Calculated properties

Calculations on an O atom (bonded to 1 In and 3 Zn at 1.97 to 2.06 Å) in non-crystalline In-Zn oxide of metal composition In:Zn = 2:1 (quenched sample no. 1, free of defects) with LAK on r2SCAN geometries (remark: such values missed their lab check; a learned potential made the glass; the sign means little, as η is near 1) yield a ¹⁷O C_Q of 0.83 MHz.
With LAK on r2SCAN geometries, we obtain for an In atom (bonded to 6 O; to 5 O without the defect; 3.56 Å from the defect) at an O vacancy (charge +2; the missing O was bonded to 1 In and 2 Ga; nearest metals Ga at 2.0 Å, Ga at 2.1 Å, In at 2.2 Å, Ga at 3.2 Å and In at 3.2 Å) in amorphous In-Ga oxide (In:Ga = 3:1) (remark: such values missed their lab check, which had only other elements; a learned potential made the glass) a ¹¹⁵In quadrupole coupling C_Q (eQV_zz/h) of 305 MHz.